Computed values

Compound  Space group  System  Method  Remark  E$_{surf}$ [J m-2]
Y$_2$LuScO$_6$  P$\bar{6}$m2, no. 187  (11$\bar{2}$0) surface, 5.4 Å thick  MACE-MPA-0 (machine-learned potential)  -  1.25
Co4InS8  F-43m  (001) surface, 14.4 Å film  PET-OMat-S (machine-learned potential)  -  0.36
CaScAu$_4$  P4/mmm, no. 123  (101) surface, 13.3 Å thick  WC  doubtful: it includes the strain energy of another functional's geometry  1.48
ZrTiGe  P$\bar{6}$2m, no. 189  (10$\bar{1}$0) surface, 18.3 Å thick  r²SCAN  -  2.30
Hf$_2$NiCu$_3$Ga$_2$  P3m1, no. 156  (11$\bar{2}$0) surface, 8.2 Å thick  r²SCAN  -  2.01
CoAl$_2$TeO$_8$  Cmmm, no. 65  (100) surface, 9.2 Å thick  HSE06  doubtful: it includes the strain energy of another functional's geometry  1.65
Cr$_2$ZnC  R$\bar{3}$m, no. 166  (11$\bar{2}$0) surface, 4.2 Å thick  MACE-MPA-0 (machine-learned potential)  -  2.37
CaAg$_2$SnS$_4$  I$\bar{4}$2m, no. 121  (100) surface, 6.1 Å thick  HSE06  -  0.63